First-principles data

Sc3Ru2In3 [P-62m]; r²SCAN; heat of formation -0.49 eV per atom